First-principles data

Task: estimate the rev-vdW-DF2 result for CF3 on unpassivated C54-TiSi2(001) (adsorbed without dissociation, 0.64/nm²) (remark: not checked against measurements; the thin slab distorts; the surface is metastable, as it has a lower form).
Answer: adsorption energy (negative if bound) -2.69 eV

Q: What does r2SCAN+rVV10 give for MgCp2 adsorbed on fluorinated α-Al2O3(0001), with 15.3 bridging F per nm² (coverage 0.73 per nm², intact) (remark: not checked against measurements)?
A: The adsorption energy (negative if bound) is -0.40 eV.

Q: What does RPBE-D3//r2SCAN+rVV10 give for the PH3 adsorption complex on OH-covered amorphous HfO2, with 6.7 OH groups/nm² (adsorbed without dissociation, 0.84/nm²) (remark: not checked against measurements; one small patch, and a learned potential made the glass)?
A: The adsorption energy (negative if bound) is -0.53 eV.

Task: estimate the HSE06-D3//r2SCAN+rVV10 result for NO-adsorbed α-cristobalite SiO2 (101) surface, 4.9 single silanol groups/nm² (adsorbed without dissociation, 0.61/nm²) (remark: the same calculation in r2SCAN+rVV10 missed its lab check).
Answer: adsorption energy (negative if bound) -0.19 eV

Q: What does ωB97M-V//r2SCAN+rVV10 give for Hf(NEt2)4 adsorbed on amorphous Si3N4 with 4.3 NH2 and 4.3 NH per nm² (adsorbed without dissociation, 0.43/nm²) (remark: not checked against measurements; one small patch, and a learned potential made the glass; the surface is metastable, as it has a lower form)?
A: The adsorption energy (negative if bound) is -1.28 eV.

Q: What does r2SCAN+rVV10//rev-vdW-DF2 give for tmeda adsorbed on Si-terminated CoSi2(111) (tmeda: tetramethylethylenediamine) (remark: the same calculation in rev-vdW-DF2 missed its lab check)?
A: The adsorption energy (negative if bound) is -1.88 eV and the formation energy (against CH4(g), NH3(g) and H2(g)) is 4.61 eV.

Q: What does ωB97M-V//r2SCAN+rVV10 give for Hf(NMe2)4 adsorbed on hydroxylated wurtzite ZnO(0001), with 5.6 bridging OH per nm² (adsorbed without dissociation, 0.92/nm²) (remark: not checked against measurements; the slab has an unscreened polarization field; a bond of the surface opens)?
A: The adsorption energy (negative if bound) is -3.51 eV.

Q: What does RPBE//rev-vdW-DF2 give for adsorbed MoCl4 on silicon-terminated MoSi2(10-11) (hexagonal polymorph) (remark: the same calculation in rev-vdW-DF2 missed its lab check; the surface itself rearranges; some starts fell apart, so it may be short-lived)?
A: The adsorption energy (negative if bound) is -0.78 eV and the formation energy (against Mo(s), HCl(g) and H2(g)) is -1.47 eV.